Simulation summary

formula  method  remark  standard reduction potential vs. SHE [V]
aqueous half-reaction [TiOCl(H2O)4]⁺ + e⁻ ⇌ [TiCl(OH)2(H2O)3]  PBE0-D3(BJ)/SMD//B3LYP-D4 with 12 explicit outer waters  the method's mean absolute error on like measurements is 0.19 V  -0.37
aqueous half-reaction [VOF(OH)2] + 2 H2O + H⁺ + e⁻ ⇌ [VOF(OH)(H2O)3]  r2SCAN-D4/SMD//B3LYP-D4 with 12 explicit outer waters  the method's mean absolute error on like measurements is 0.30 V; a species often fell apart among outer waters; a structure keeps a stray imaginary mode  0.26
the aqueous half-reaction [TeOF4(OH)]⁻ + 2 H⁺ + 2 e⁻ ⇌ [TeF4(OH)]⁻ + H2O  ωB97M-V/SMD//B3LYP-D4 with no outer waters  this method missed its lab check; the method's mean absolute error on like measurements is 0.49 V  1.28
electrode reaction [GeCl2(OH)3]⁻ + 2 H⁺ + 2 e⁻ = [GeCl2(OH)]⁻ + 2 H2O in water  ωB97M-V/SMD//B3LYP-D4 with no outer waters  this method missed its lab check; the method's mean absolute error on like measurements is 0.49 V  -0.02
monoanion/dianion couple of [TiCl(OH)4] in water  LC-ωPBE-D3(BJ)/SMD//B3LYP-D4 with no outer waters and a literature proton hydration energy  the same calculation in ωB97M-V/SMD missed its lab check; the method's mean absolute error on like measurements is 0.44 V  -1.21